## In5N2As3 [Imm2]
hybrid DFT (HSE06) results
remark: doubtful: it includes the strain energy of another functional's geometry
energy of formation: -0.04 eV per atom

## Ti6In2O [#123]
MACE-MPA-0 (machine-learned potential) results
energy of formation: -0.74 eV per atom

## HgCdZn6Se8 [P-42m]
PET-OMat-S (machine-learned potential) results
energy of formation: -0.62 eV per atom

## LiPbBi [#129]
DFT (PBEsol) results
energy of formation: -0.25 eV per atom

## ordered Cd0.25Zn0.75Se0.25Te0.25S0.5 [#25]
DFT (r2SCAN) results
energy of formation: -0.78 eV per atom

## TaMoPt2Al4 [#47]
PET-OMAD-S (machine-learned potential) results
energy of formation: -0.50 eV per atom

## KICl [#8]
DFT (r2SCAN) results
energy of formation: -1.44 eV per atom

## ZrSiC2 [#31]
optB88-vdW results
remark: doubtful: it includes the strain energy of another functional's geometry
energy of formation: -0.23 eV per atom

## Ti3Cu2Al3 [P3m1]
hybrid DFT (HSE06) results
remark: doubtful: it includes the strain energy of another functional's geometry
energy of formation: -0.18 eV per atom

## HfAuMg2 [F-43m]
SCAN results
energy of formation: -0.37 eV per atom

## Ag2PbS2Te [#44]
DFT (PBEsol) results
energy of formation: -0.06 eV per atom

## Pt3In [#194]
PET-MAD-S 1.6 (machine-learned potential) results
energy of formation: -0.40 eV per atom